Calculated properties

Compound & Case & Theory & Remark & Result \\
\hline
silicon (100)-(2×1) with a single fluorine on each dimer atom & etch step (*Si)2(*SiF)Si• + CH3F(g) → (*Si)2(*SiF)SiF + CH3(g) (the dangling bond taking F from CH3F), 1.18 nm² supercell & RPBE//r²SCAN+rVV10 & not checked against measurements & adsorption energy before reaction (negative if bound) 0.06 eV; ΔE$_{r}$ from isolated reactants to desorbed products -0.65 eV; reaction energy from the separated reactants to the adsorbed products, before desorption -0.38 eV; product desorption energy -0.27 eV \\
Si$_{0.5}$Ge$_{0.5}$(100)(2×1) with one Cl per dimer atom & etch step Cl(g) → Cl (on its neighbour Si), with the surface's Ge-Si parted (the first reaction of Cl• near the Ge-Si dimer bond of (*Si)2(*SiCl)GeCl), starting geometry around one Si atom: Si-Cl bond of 2.04 Å, Si-Ge bonds of 2.38, 2.39 and 2.46 Å, in a cell of 1.22 nm² & HSE06-D3(BJ)//r²SCAN+rVV10 with a ωB97M-V cluster correction & not checked against measurements; one random arrangement of the alloy; without the halogen atom's spin-orbit coupling & adsorption energy before reaction (negative if bound) -0.19 eV \\
F/NH-terminated a-Si$_{3}$N$_{4}$ (4.3 F/nm², 4.3 NH/nm²) & etch step F2(g) → F (on a further H) + F (on a further N), with the surface's N-H parted, which frees HF (the first reaction of F2 near the Si-N back bond of (*N)3SiF), at a site with one N that starts bonded to Si at 1.74, Si at 1.77 and Si at 1.79 Å, 1.16 nm² cell & HSE06-D3(BJ)//r²SCAN+rVV10 & not checked against measurements; one patch of a glass that a learned potential made; one site of one small amorphous model; the surface is metastable, as it has a lower form & reactant adsorption energy (negative if bound) 0.11 eV \\
hydroxylated α-cristobalite SiO$_{2}$(101) with 4.9 single silanols per nm² & reaction O-H* + Si(nPr)(OMe)3 → O-Si(nPr)(OMe)2* + MeOH (first ligand exchange), 1.63 nm² supercell & r²SCAN+rVV10 & not checked against measurements & adsorption energy before reaction (negative if bound) -1.08 eV; reaction energy after desorption of the gaseous product, relative to the separated reactants -0.79 eV; energy of reaction from isolated reactants to isolated products, at the best site identified -0.96 eV; reaction energy from separated reactants to adsorbed products, before desorption -1.21 eV; desorption energy of the gaseous product 0.42 eV \\
clean a-HfO$_{2}$ & etch step *HfF + HF(g) → *HfF-F + H (on 1 O) (HF splitting its H-F bond; once the site has reacted with 1 HF), 1.19 nm² supercell & ωB97M-V//r²SCAN+rVV10 & not checked against measurements; one patch of a glass that a learned potential made & adsorption energy before reaction (negative if bound) -0.57 eV; reaction energy referenced to the separated reactants -0.53 eV \\
otherwise Cl-covered Ge(001)-2×1 & reaction B2H6(g) → BH3* + BH3(g) (dissociative adsorption) at the two atoms of one dimer (bare Ge and bare Ge), 2.56 nm² cell & HSE06-D3(BJ)//r²SCAN+rVV10 with a ωB97M-V cluster correction & not checked against measurements & adsorption energy before reaction (negative if bound) -0.57 eV; reaction energy after desorption of the gaseous product, relative to the separated reactants 0.63 eV \\
4H-SiC(000-1), with one F on each top C atom & etch step F2(g) → F (near the surface, with no covalent bond to it) + F (on its neighbour Si), with the surface's C-Si parted (the first reaction of F2 near the C-Si back bond of (*Si)3CF), 0.98 nm² supercell & RPBE//r²SCAN+rVV10 & not checked against measurements; on the hexagonally stacked one of this polytype's two terraces & adsorption energy before reaction (negative if bound) 0.06 eV; reaction energy referenced to the separated reactants 0.33 eV \\